Simulation summary

| compound | system | method | remark | ¹⁷O quadrupolar coupling constant C_Q [MHz] |
|---|---|---|---|---|
| a-InGaZnO4 (low density, 5.24 g/cc) | O atom (bonded to 1 In, 1 Ga and 1 Zn at 1.83 to 2.19 Å), quenched structure 7, no defects | r2SCAN with semicore states | such values missed their lab check; a learned potential made the glass | 5.33 |
| amorphous In-Ga-Zn oxide (In:Ga:Zn = 2:1:1) | O atom (bonded to 1 In, 1 Ga and 2 Zn; 3.04 Å from the defect) at interstitial H (charge -1; as H on metal; nearest metals In at 1.7 Å, In at 2.1 Å, Zn at 2.5 Å, In at 3.2 Å and In at 3.4 Å) | HSE06 on r2SCAN geometries | such values missed their lab check; a learned potential made the glass; usually not the lowest form at this charge; includes a lasting rearrangement of the glass | 3.97 |
| amorphous In-Ga-Zn-O (In:Ga:Zn = 5:1:6) | O atom (bonded to 3 In; 3.08 Å from the defect) at an O vacancy (charge +2; the missing O was bonded to 2 In and 2 Zn; nearest metals In at 2.5 Å, Zn at 2.6 Å, Zn at 2.6 Å, Zn at 2.6 Å and In at 2.7 Å) | HSE06 on r2SCAN geometries | such values missed their lab check; a learned potential made the glass; the sign means little, as η is near 1 | -3.47 |
| amorphous indium gallium oxide with an atomic In:Ga ratio of 1:2 | O atom (bonded to 2 In and 2 Ga; 3.77 Å from the defect) at interstitial H (charge +1; as a hydroxyl; nearest metals Ga at 2.4 Å, Ga at 2.4 Å, Ga at 2.7 Å, Ga at 2.8 Å and Ga at 3.0 Å) | LAK on r2SCAN geometries | such values missed their lab check; a learned potential made the glass; includes a lasting rearrangement of the glass; the sign means little, as η is near 1 | -1.80 |